DFT results

tetragonal CuRh3 in #139, (100) face, 9.3 Å thick film | r2SCAN meta-GGA | surface energy σ: 2.39 J m⁻²
Rb2AgNbS4 in Fddd, (100) surface, 5.8 Å film | DFT (PBEsol) | surface energy σ: 0.96 J m⁻²
tetragonal Au3BaSi in #107, (100) face, 7.0 Å thick film | DFT (PBEsol) | surface energy σ: 0.78 J m⁻²
tetragonal TaCaNO2 in #140, (100) face, 5.4 Å thick film | HSEsol (remark: doubtful: it includes the strain energy of another functional's geometry) | surface energy σ: 1.26 J m⁻²
CaLaNiCu in Amm2, (010) surface, 3.9 Å film | SevenNet-l3i5 (machine-learned potential) | surface energy σ: 0.68 J m⁻²
hexagonal Nb (niobium) in #194, (10-10) face, 14.1 Å thick film | r2SCAN+rVV10 | surface energy σ: 2.53 J m⁻² [measured: Nb (Im-3m): mean surface energy = 2.1 J/m² (high temperature, printed temperature unit doubtful)]
orthorhombic PtTa in #63, (110) face, 8.1 Å thick film | r2SCAN meta-GGA | surface energy σ: 2.09 J m⁻²
tetragonal AlZn4Cu4 in #139, (100) face, 7.8 Å thick film | HSE06 hybrid DFT (remark: doubtful: it includes the strain energy of another functional's geometry) | surface energy σ: 1.27 J m⁻²
tetragonal Zn2ZrSb in #119, (100) face, 7.9 Å thick film | PET-MAD-S 1.6 (machine-learned potential) | surface energy σ: 1.23 J m⁻²
NiPS in Pca21, (110) surface, 7.7 Å film | HSE12s (remark: doubtful: it includes the strain energy of another functional's geometry) | surface energy σ: 0.63 J m⁻²
cubic LaOH in #216, (110) face, 6.0 Å thick film | HSE06 hybrid DFT | surface energy σ: 0.79 J m⁻²
WMoPt4 in P4/mmm, (110) surface, 5.8 Å film | DFT (PBEsol) | surface energy σ: 2.88 J m⁻²